First-principles data

crystal  symmetry  case  method  remark  result
Si–N bond cleavage in Si(NH2)(OH)2-NHSiH3 (a silicon nitride cluster model) by OH⁻ with N(CH3)4⁺ in aqueous solution  -  associative mechanism, 3 additional explicit waters, preformed etchant complex at 1 mol/L  PBE0-D3(BJ)/SMD//B3LYP-D4  this method missed its lab check; the change with temperature is unreliable; probably overstates the barrier, as another protonated group would leave first; ωB97M-V's Si-N barriers are far below those from measured etch rates  log10 k (Eyring, per bond, k in s⁻¹, 80 °C, 1 M preassociated etchant) 3.8
reaction Co(EtCp)* → Co(cyclo[C(CHCH3)CHCHCHCH])* + H* on Co/Si-terminated CoSi2(110)  -  -  harmonic transition-state theory on RPBE//rev-vdW-DF2  the surface itself rearranges  log10(k_rev/s⁻¹) at 300 °C, per site at unit coverages 8.8
non-crystalline InGaZnO4  -  O atom (bonded to 1 In and 2 Ga; 2.55 Å from the defect) at an O vacancy with one H 3.5 Å away (charge -1; as H on metal; the missing O was bonded to 3 In and 1 Ga; the metals nearest to the vacant site are In at 1.6 Å, In at 1.8 Å, In at 2.2 Å, Zn at 3.5 Å and Ga at 3.6 Å)  r2SCAN  such values missed their lab check; a learned potential made the glass; metals trap two of the electrons, and in HSE06 such forms are almost never as stable as charge +1; the sign means little, as η is near 1  ¹⁷O C_Q 4.80 MHz; electric-field-gradient (EFG) asymmetry η 0.91
wurtzite Al0.67Sc0.33N(0001) capacitor with short-circuited Rh(111) electrodes  -  8 cation planes thick, ordered alloy with zigzag chains of the rarer cation, fcc Rh strained to fit the film, abrupt single-domain model, polarized from bottom to top, with one N moved from the film's outermost layer into the electrode at the bottom interface, one per 83 Å², neutral cell, planes counted from the interface that the polarization points away from  r²SCAN+rVV10  not checked against measurements  out-of-plane polar displacement of cations relative to anions in cation layer 7 0.50 Å; out-of-plane polar displacement of cations relative to anions in cation layer 8 0.55 Å
AlN(10-10) with NH2 and H coadsorbed one per site on all first-layer Al and N atoms respectively  -  band of the antisymmetric Al-N stretch of NH bonded to three Al (2 modes per cell) at the reacting site after the step N-H* + N-Hf(NH2)3* → (N)2Hf(NH2)2* + NH3 (earlier: HfCl4 binds at N-H and loses Cl as HCl, then NH3 replaces the grafted group's Cl with NH2, releasing HCl (three times)), computational cell 0.9 nm² in area  PBEsol  not checked against measurements; the product may have lower forms; less sure, as it couples to atoms that were held  integrated IR absorption intensity per cell, polarised along the surface normal 2.5 km/mol
Mo  Im-3m  N-S pair (interstitial N and S on Mo's site), 108-site supercell  PBEsol on rescaled r²SCAN geometries  not checked against measurements; the interaction reaches far, so further shells and periodic images may matter  binding energy (most stable structure identified, positive for attraction and negative for repulsion) 0.993 eV
α-cristobalite SiO2(101) with a single-silanol density of 4.9 × 10^14 cm⁻²  -  etch step (*O)3Si(OH) + HF(g) + H2O(g) → (*O)3SiF + H2O(g) + H2O(g) (HF replacing OH, with H2O as the proton's relay), periodic surface cell, 1.63 nm² in area  r²SCAN+rVV10  -  difference in zero-point energy between the transition state and the adsorbed state (TS minus adsorbed) 0.03 eV; ZPVE correction to the saddle-point energy relative to isolated reactants 0.22 eV; zero-point energy correction to the co-adsorption energy of the reactant pair before reaction 0.19 eV; zero-point correction to ΔEr, non-interacting reactants to non-interacting products 0.01 eV
monoclinic ZrO2  P21/c  Ge on Zr's site next to Ge on Zr's site, charge -2, atom: Ge with 6 O at 1.86 to 2.25 Å, part of the defect  r²SCAN ΔSCF  such values missed their lab check  Ge 2p XPS chemical shift vs. Ge on the Zr site (q = 0) -0.42 eV; initial-state contribution to the Ge 2p core-level shift relative to substitutional Ge on the Zr site in charge state 0 -0.38 eV; final-state relaxation contribution to the Ge 2p BE shift (reference: Ge on the Zr sublattice at charge 0) -0.04 eV
interstitial Cl in amorphous In-Zn oxide (In:Zn = 2:1)  -  at a site where it rests at charge -1 as a chloride ion, with Cl bonded to Zn at 2.51 Å, In at 2.63 Å, In at 2.71 Å, Fermi level at the conduction band minimum, against ½Cl2  HSE06  a learned potential made the glass; not checked against measurements; one site in one model  E^f (q = -1) -0.38 eV
rutile germanium dioxide  P42/mnm  As–Si defect pair (As_Ge–Si_Ge), charge state 0, total spin 1/2, approximate point group C2v  r²SCAN on HSE06 geometries  this charge is never the stable one  net unpaired spin on all arsenic atoms combined 0.27 electrons; net unpaired spin on all germanium atoms combined 0.09 electrons; net unpaired spin on all oxygen atoms combined 0.63 electrons; net unpaired spin on all silicon atoms combined 0.01 electrons
bare cubic TaN(100), distorted  -  surface Ta atom (bonded to 5 N, and to F of the adsorbate; 0.7 Å below the adsorbate-free surface's top heavy atom; one of 3 alike) beside intact adsorbed SiF4, coverage 0.65 per nm²  RPBE ΔSCF on r²SCAN+rVV10 geometries  its lab check passed, but had no case like this; the thin slab distorts; the surface is metastable, as it has a lower form; partly dissociated, with a bond stretched by over 18%; the slab is probably too thin, so it may be 0.4 eV off; its calibration, in a metal, may not carry over  EB(Ta 4f7/2) (EF = 0, calibrated to one experimental line) 23.90 eV
ZB gallium arsenide  -  Mn interstitial defect, charge state +2, 5 unpaired electrons, free-carrier scattering neglected, defect concentration 1 × 10²⁰ cm⁻³  r²SCAN + T-matrix and Boltzmann transport  this method missed its lab check on dopants that give free carriers; the defect's scattering is probably a little low; leaves out scattering by the defect's spin or reorientation  lattice thermal conductivity at 300 K with defect scattering from force-constant changes only (defect mass neglected) 32.5 W m⁻¹ K⁻¹
monolayer WS2 capped with amorphous HfO2  -  O atom (bonded to 4 Hf at 2.02 to 2.71 Å; 2.3 Å from the defect's centre; 4.8 Å into the amorphous HfO2 from the interface) at an O vacancy (charge 0; 5.2 Å into the amorphous HfO2 from the interface) in a stack  r²SCAN ΔSCF on HSE06+D3(BJ) geometries  atoms' shifts narrowly missed their lab check; one small model of the interface  O 1s BE shift (reference: mean peak position inside the amorphous HfO2, defect absent) 0.34 eV
amorphous Ga-Zn oxide (Ga:Zn = 5:1)  -  O atom (neighbours Ga at 1.83 Å (which has 4 O), Zn at 1.91 Å (4 O), Ga at 1.91 Å (5 O)), defect-free, quenched sample 3  HSE06 ΔSCF on r²SCAN geometries  not checked against measurements; a learned potential made the glass  O 1s core-level shift (CLS) from the mean O binding energy in the pristine film -0.31 eV
cubic boron arsenide  F-43m  Ni on the B site, most stable geometry for each charge state  HSE06  not checked against measurements  formation energy relative to the unstrained crystal at -1.5% hydrostatic volume strain, charge -2, Fermi energy at the valence band edge 148 meV; formation energy relative to the unstrained crystal at +1.5% hydrostatic volume strain, charge -2, Fermi energy at the valence band edge -146 meV; formation energy at -1% strain under [110] uniaxial stress relative to the unstrained crystal, charge state -2, energetically most favourable orientation, Fermi level at the valence band maximum -96 meV; formation energy at +1% strain under [110] uniaxial stress relative to the unstrained crystal, charge state -2, energetically most favourable orientation, Fermi level at the valence band maximum -192 meV
gas-phase ion-pair formation e⁻ + Mo(CO)5(py) → Mo(CO)4(py)⁻ + CO⁺ + e⁻  -  py: pyridine  PBE0-D3(BJ)//ωB97X-D3(BJ)  not checked against measurements  minimum energy thermochemically required for the reaction at 0 K 14.35 eV
H interstitial in amorphous In-Ge-O (In:Ge = 5:1)  -  sample #4, 155 atoms  r²SCAN + transition-state theory  a learned potential made the glass; not checked against measurements  proton/deuteron diffusivity ratio (100 °C) 1.5; proton/deuteron diffusivity ratio (200 °C) 1.4; proton/deuteron diffusivity ratio (300 °C) 1.4; proton/deuteron diffusivity ratio (400 °C) 1.4
regular Si-O bond near the interface of SiO2-covered Si0.75Ge0.25(001) strained to the Si lattice constant  -  0.8 Å into the amorphous SiO2 from interface 1, total charge 0, reaction: Si-O + H2O → Si-OH + H-O  HSE06 + transition-state theory with a kT/h prefactor  one path at one site in one model; the bonds that change differ from those named; not checked against measurements  log10 of the ZPE-corrected forward rate constant in s⁻¹ at 125 °C -11.9; log10 of the ZPE-corrected forward rate constant in s⁻¹ at 400 °C -1.5; log10(k_rev/s⁻¹) with zero-point energy correction at 125 °C 7.5; log10(k_rev/s⁻¹) with zero-point energy correction at 400 °C 9.9
beta-silicon nitride  -  Pb on the Si site, charge -1, spin 1/2, about Cs symmetry, nucleus: Pb with 4 N at 2.12 to 2.15 Å, part of the defect and with the most spin  PBEsol on HSE06 geometries  this charge is never the stable one; the isotropic part lacks core polarization  A_iso(²⁰⁷Pb) 30543 MHz; anisotropic ²⁰⁷Pb hyperfine constant b (A∥ = a + 2b) -17.4 MHz
OH-modified Si(111) with one Si–OH bond at every surface Si atom  -  band of the rock of CH3 bonded to Si (the highest in wavenumber of 3 such; 3 modes per cell) at the reacting site after the step O-H* + SiMe3(NMe2) → O-SiMe3* + HNMe2, computational cell 1.2 nm² in area  PBEsol  an idealized termination; the product may have lower forms  intensity-weighted band centre (harmonic) 831 1/cm
non-crystalline In–Ga–Zn oxide with [In]:[Ga]:[Zn] = 10:1:1  -  random atom, undefected  r²SCAN ΔSCF  not checked against measurements; a learned potential made the glass  mean In 3d core-level binding-energy shift over 14 sites (relative to the In mean in the defect-free film) 0.05 eV; In 3d chemical shift with respect to the average In 3d binding energy in the defect-free film, lowest of 14 sites -0.27 eV; highest of 14 site-resolved indium 3d binding-energy shifts, with the indium mean in the defect-free film taken as zero 0.32 eV; 1σ of the In 3d CLS (N = 14 sites) 0.17 eV; In 3d BE shift vs. the defect-free film's In mean (average of the 6 sites with 5 O as bonded neighbors) 0.11 eV; In 3d BE shift vs. the defect-free film's In mean (average of the 8 sites with 6 O as bonded neighbors) 0.01 eV
gaseous W(CO)2  -  name: dicarbonyltungsten  ωB97M-V//ωB97X-D3(BJ)  spin-contaminated  adiabatic electron affinity (AEA) 1.56 eV
Ir(111) with a (2×2) O adlayer at quarter-monolayer coverage in fcc hollows  -  band of the symmetric Ru-C stretch of CH bonded to two C and Ru (one mode per cell) at the reacting site after the step RuCp2 → C10H9Ru* + H* (RuCp2 dissociates at a C-H bond of a ring), computational cell 1.0 nm² in area  rev-vdW-DF2  the product may have lower forms  average interatomic distance in the bonds that stretch 2.222 Å
amorphous InGaO_x (In/Ga = 1/5)  -  O atom (bonded to 1 In and 2 Ga at 1.81 to 2.20 Å), undefected host, quenched structure no. 8  r²SCAN with semicore states  such values missed their lab check; a learned potential made the glass  ¹⁷O C_Q 5.02 MHz